Simulation summary

| Crystal | Symmetry | Case | Functional | Remark | ²⁷Al nuclear quadrupole coupling constant (NQCC) [MHz] | net spin within the atom's Voronoi cell [electrons] |
|---|---|---|---|---|---|---|
| α-Al2O3 | R-3c | C on Al's site next to Ca on Al's site, charge +1, spin 1/2, about C1 symmetry, nucleus: Al with 6 O at 1.83 to 1.97 Å, 1.83 Å from the atom with the most spin | PBEsol on HSE06 geometries | a lower, rearranged state exists | -6.60 | -0.004 |